First-principles data

Crystal; Symmetry; Theory; Longest Ag–neighbour distance in the first coordination sphere [Å]
intermetallic Ag4Bi; No. 68; r2SCAN; 2.964